Calculated properties

With r2SCAN+rVV10, we obtain for the reaction O-H* + HfCp(NMe2)3 → O-Hf(C5H5)(NMe2)2* + HNMe2 (HfCp(NMe2)3 = (cyclopentadienyl)tris(dimethylamido)hafnium) at a full inhibitor layer of (dimethylamino)trimethylsilane (bound by SiMe3(NMe2) + H* → SiC3H9* + C2H7N; 2.5 per nm²), less one molecule per cell, on amorphous HfO2 film surface with an areal OH density of 6.7/nm² (surface cell area 1.19 nm²) (remark: one patch of a glass that a learned potential made) a H–N distance of the forming or breaking bond in the activated complex of 1.34 Å, a Hf–O distance of the forming or breaking bond in the activated complex of 4.03 Å, an O–H distance of the forming or breaking bond in the activated complex of 1.19 Å and a Hf–N distance of the forming or breaking bond in the activated complex of 2.21 Å. Calculations on the reaction N-H* + Mo(NMe2)4 → N-Mo(NMe2)3* + HNMe2 (Mo(NMe2)4 = tetrakis(dimethylamido)molybdenum) at a full inhibitor layer of acetylacetone (enol) (bound by Hacac + NH2* → C5H7O2* + NH3; 3.4 per nm²), less one molecule per cell, on amorphous Si3N4 with 4.3 NH2 and 4.3 NH per nm² (1.16 nm² cell) with r2SCAN+rVV10 (remark: one patch of a glass that a learned potential made; the slab has a lower form) yield a reacting hydrogen–nitrogen distance at the transition state, shortest of 4 of 1.02 Å, a largest of 4 reacting H–N interatomic distances at the saddle point of 2.64 Å, a reacting Mo-N distance at the transition state (shorter of two) of 2.12 Å and a longer reacting Mo–N bond distance at the saddle point of 2.29 Å.